First-principles data

With HSE12s, we obtain for a (100)-oriented surface of In₂Ag₆Au₃ (space group #12) (8.7 Å slab) a work function Φ of 4.18 eV.
With HSE, we obtain for a (101̄0)-oriented surface of B8 AlP (12.4 Å slab) a theoretical VBM–CBM gap of 0.00 eV. In the lab, bulk AlP (zincblende, F-43m) shows a band gap of 2.45 eV (298 K, indirect).
With rVV10, we obtain for V₂Hf₃Se₉Te (space group #156) (remark: doubtful) a density of states within about 0.4 eV of the Fermi energy of 0.434 states/eV per atom and a spin polarization P close to the Fermi level of 64.37 %.
With r²SCAN, we obtain for a (001)-oriented surface of Bi₂Rh (space group #14) (6.2 Å slab) a work function Φ of 3.86 eV.
With r²SCAN, we obtain for Pb₅S₂SeTe₂ (space group #44) a lattice parameter a of 4.392 Å, a b of 6.290 Å and a unit-cell parameter c of 22.07 Å.
With HSEsol, we obtain for a sheet of PtNbS₂Se₂ (space group #6) (N = 5 layers) (remark: doubtful) a work function Φ of 5.17 eV.
With GGA-PBEsol, we obtain for a (100)-oriented surface of AgK₄Cl₅ (space group #79) (14.3 Å slab) a surface formation energy of 0.16 J/m2.
With GGA-PBEsol, we obtain for W₃V₂Ti₂ (space group #166) a softest optical mode frequency at q = 0 (negative if unstable) of 113.7 cm-1.
Calculations on GaAuSe₂ (space group #121) with HISS yield a theoretical minimum direct energy gap of 2.516 eV and a directional harmonic mean hole mass ⟨1/mh*⟩⁻¹ of 0.544 m_0.
Calculations on the (11-20) surface of SrGa5 (space group P6/mmm) (9.1 Å film) with PET-OMat-S (machine-learned potential) yield a surface formation energy of 0.48 J/m2.
Calculations on neutral interstitial palladium (Pdᵢ) in Cu₄Pd₈La (space group #12) (26-atom simulation cell) with r²SCAN yield a maximum displacement of a host atom from its unrelaxed position of 2.585 Å.
With PET-OMat-S (machine-learned potential), we obtain for an arsenic atom occupying a sulfur lattice site (As_S) (site 4 of 4) in Sn₃VS₄Te₄ (space group #156) (1 of 12 replaced) (remark: doubtful: it includes the strain energy of another functional's geometry) an energy of substitution of 1.30 eV.
With HSE, we obtain for Pd₃Cs₂S₄ (space group #69) a theoretical VBM–CBM gap of 2.38 eV.
Calculations on ZrTl₂Se₃ (space group #11) with r²SCAN yield a directional harmonic mean hole mass ⟨1/mh*⟩⁻¹ of 0.331 m_0.
Calculations on an iridium atom occupying a cobalt lattice site (IrCo) in CoInSb (space group #216) (1 of 8 replaced) with GGA-PBEsol yield an energy of substitution of -0.28 eV.
With PET-OMAD-S (machine-learned potential), we obtain for a platinum atom occupying a silver lattice site (PtAg) in Ag₃AsO₄ (space group #218) (1 of 12 replaced) an energy of substitution of 1.06 eV.
Calculations on a (0001)-oriented surface of Ni₃Ge₂ (space group #166) (18.3 Å slab) with PBEsol+DMFT yield a long-time d-shell moment in the paramagnet (maximum over sites) of 0.081 Bohr magnetons, a max. instantaneous d moment of 1.004 Bohr magnetons and a mass enhancement m*/m of 1.321.
Calculations on a sheet of MnMg₂Cl₆ with vdW-DF-cx yield an electron affinity of 4.57 eV.
Calculations on a (001) film of Al₁₂Cr (≈8 Å thick, Al → Si substitution at the outermost Al sites) with HSEsol yield a density of states within about 0.2 eV of the Fermi energy of 0.423 states/eV per atom.
With GGA-PBEsol, we obtain for TiIn₃Sc₃Se₈ (space group #166) a VRH shear modulus G of 28.62 GPa, a modulus of elasticity (Hill average) of 69.73 GPa, a c11 of 86.34 GPa, a c12 of 21.85 GPa and a c13 of 21.76 GPa.
With r²SCAN, we obtain for Ge3SiO8 (space group P2/m) a static dielectric constant ε0 of 12.3.
With HSE, we obtain for a neutral Te vacancy (site 1 of 5) in Hg2Zn4SeTe5 (space group P3m1) (36-atom cell, from the pure elements) (remark: doubtful: it includes the strain energy of another functional's geometry) a ΔEf of 3.19 eV.
Calculations on a (100)-oriented surface of ScYSb₂ (space group #59) (8.4 Å slab) with r²SCAN yield a surface formation energy of 1.11 J/m2.
Calculations on a neutral Al-on-Ni antisite in CaNi3Al2 (space group P6/mmm) (36-atom cell, from the pure elements) with r²SCAN yield a ΔEf of 0.58 eV.
With HISS, we obtain for a (001) film of Al₂NiSc (film thickness ~13 Å) a work function Φ of 3.99 eV.
With SOGGA, we obtain for SnCuZr (space group #187) a density of states within about 0.4 eV of the Fermi energy of 0.456 states/eV per atom.
Calculations on Ga2Al3PAs4 (space group Imm2) with HSE yield a lattice parameter a of 3.991 Å, a b of 3.991 Å, a unit-cell parameter c of 28.16 Å, a density of 4.080 g/cm3, an average nearest-neighbor distance ⟨dNN⟩ of 2.436 Å and a shortest interatomic distance of 2.394 Å.
With GGA-PBEsol, we obtain for an iridium atom occupying a platinum lattice site (Ir_Pt) (site 3 of 3) in PdPt₅V₄ (space group #123) (10% Ir doping) a density of states within about 0.4 eV of the Fermi energy of 0.813 states/eV per atom.
Calculations on a (100)-oriented surface of GaCsBr₄ (space group #62) (6.1 Å slab) with r²SCAN yield an average nearest-neighbor distance ⟨dNN⟩ of 2.566 Å, a z_max − z_min of the slab's atomic positions of 5.135 Å and a shortest interatomic distance of 2.325 Å.
Calculations on an oxygen atom occupying a nitrogen lattice site (O_N) in Ga₂V₃N (space group #213) (1 of 4 replaced) with AM05 yield a density of states within about 0.4 eV of the Fermi energy of 0.709 states/eV per atom.
Calculations on the (110) surface of CuAlGe (space group F-43m) (10.1 Å film) with r²SCAN yield a surface formation energy of 1.09 J/m2.
Calculations on a (010)-oriented surface of Zn₅Pt₆Zr (space group #65) (12.0 Å slab) with HSE yield a work function Φ of 4.61 eV.